PET-MAD-S 1.6 (machine-learned potential) run on rhombohedral Hf3Mo2WN6 (space group R32, No. 155) (remark: doubtful: the cell and its end members may not have kept one structure) finished: energy of mixing from HfWN2 and HfMoN2 in the P-6m2 structure = -7.660 meV/atom
GGA-PBEsol run on rhombohedral Hf3MoW2N6 (space group R32, No. 155) (remark: doubtful: the cell and its end members may not have kept one structure) finished: energy of mixing from HfWN2 and HfMoN2 in the P-6m2 structure = -5.433 meV/atom